crystal & space group & system & functional & strain perpendicular to the (001) plane [%] \\
\hline
Mn$_3$PtNi$_8$ & P4/mmm, #123 & biaxial ε$_∥$ = +2.4%, (001) plane & DFT-PBE & -2.780 \\
Sr2TiNbO6 & P4/mmm & +1.5% biaxial strain in the (001) plane & DFT-PBE & -0.797 \\
ScTaFe$_3$Pt$_3$ & P$\bar{4}$m2, #115 & biaxial ε$_∥$ = +2%, (001) plane & DFT-PBE & -2.283 \\
scheelite SrWO$_4$ & - & biaxial ε$_∥$ = -3%, (001) plane & DFT-r2SCAN & 2.724 \\
InPS2Te2 & C2 & -3% biaxial strain in the (001) plane & PBE+D3(BJ) & 2.637 \\
Ag$_5$InSnSb & Pmm2, #25 & biaxial ε$_∥$ = -3%, (001) plane & DFT-PBEsol & 6.469 \\
alpha-TeO$_2$ & - & biaxial ε$_∥$ = -0.8%, (001) plane & DFT-PBE & 0.261 \\
Cd$_3$SiO$_5$ & P4/nmm, #129 & biaxial ε$_∥$ = -0.5%, (001) plane & DFT-PBEsol & 0.624 \\
LaBiAl$_2$O$_6$ & P4$_2$/mcm, #132 & biaxial ε$_∥$ = -3%, (001) plane & DFT-r2SCAN & 2.740 \\
TiTa$_3$Co$_8$ & P$\bar{4}$m2, #115 & biaxial ε$_∥$ = -1%, (001) plane & DFT-PBEsol & 0.907 \\
Sr$_3$NbTi$_2$O$_9$ & P4/mmm, #123 & biaxial ε$_∥$ = -1.5%, (001) plane & DFT-PBE & 0.930 \\
In$_4$PAsSb$_2$ & I$\bar{4}$, #82 & biaxial ε$_∥$ = +1.5%, (001) plane & DFT (LDA) & -1.720 \\
Fe$_3$Co$_2$Pt & P4/mmm, #123 & biaxial ε$_∥$ = -0.75%, (001) plane & DFT-PBEsol & 1.172 \\
n = 2 Ruddlesden–Popper Sr$_3$Ti$_2$O$_7$ & - & biaxial ε$_∥$ = -1%, (001) plane & DFT-PBE & 0.714 \\
MnFeNi & I4mm, #107 & biaxial ε$_∥$ = +1.5%, (001) plane & DFT-PBEsol & -3.824 \\
ScInSe$_3$ & I$\bar{4}$m2, #119 & biaxial ε$_∥$ = -1.5%, (001) plane & DFT-PBEsol & 0.773 \\